compound & symmetry & case & theory & remark & result \\
\hline
orthorhombic yttrium silver titanium sulfide (YAgTiS4) & Imma, orthorhombic & - & PET-OMAD-S+D3(BJ) (machine-learned potential) & - & compression modulus 78 GPa \\
orthorhombic rubidium arsenide (RbAs) & Cmcm, orthorhombic & lattice fixed to that of CsAs & TASK & doubtful & Fermi velocity averaged over the Fermi surface 3.460 10⁵ m/s \\